First-principles data

- an extra Li atom in amorphous TaB2, relaxed from the largest voids, mean over sites: DFT (r2SCAN) (remark: not checked against measurements; a learned potential made the glass; the glass settled further at some sites) E_sol (ref. bulk Li) -0.15 eV
- amorphous phase of InGaZnO4 (270 K/ps quench), O atom (neighbours Zn at 1.99 Å (which has 3 O), Ga at 1.99 Å (5 O), Ga at 2.05 Å (5 O), In at 2.20 Å (6 O); 2.74 Å from the defect) at an O vacancy (charge 0; the missing O was bonded to 1 Ga and 2 Zn; nearest metals Ga at 1.5 Å, Zn at 1.7 Å, Zn at 1.9 Å, Ga at 2.7 Å and Ga at 2.7 Å), broadened by 1 eV, energy scale aligned to the experimental peak of ZnO: LAK with a full core hole on r2SCAN geometries (remark: such values missed their lab check; a learned potential made the glass; includes a lasting rearrangement of the glass) onset energy of the oxygen K-edge NEXAFS spectrum at the 0.25 Mb level 532.67 eV, O K-edge XAS centroid (528–548 eV) 538.23 eV, photon energy of the 1st of 4 absorption maxima at the oxygen K edge 535.0 eV, absorption peak position E_peak at the O K edge (peak 2 of 4) 538.9 eV, energy position of peak 3 of 4 in the O K-edge absorption spectrum 542.1 eV, O K-edge NEXAFS peak position (4th of 4) 545.2 eV
- p(2×2)-O on Ru(0001) at a quarter monolayer in hcp hollows, band of the umbrella of CH3 bonded to C (mixed with the scissor of CH2 bonded to C and two Ru; 2 modes per cell) at the reacting site after the step ZnEt2 → ZnEt* + Et*, 1.0 nm² supercell: r2SCAN+rVV10 (remark: not checked against measurements; the product may have lower forms) IR intensity per cell with the field normal to the surface 2.8 km/mol
- HfO2 (space group Pca21), Sc_Hf-Ta_Hf complex, charge +1, spin 1/2, about C1 symmetry, nucleus: O with 3 Hf at 2.01 to 2.23 Å, 2.57 Å from the atom with the most spin: DD-PBE0 on HSE06 geometries (remark: the electron may be partly the host's own) ¹⁷O Fermi contact term -13.0 MHz, ¹⁷O dipolar hyperfine coupling T (A∥ = a_iso + 2T) -15.5 MHz, ¹⁷O quadrupole coupling constant 2.02 MHz, atomic spin population (Voronoi partitioning) 0.090 electrons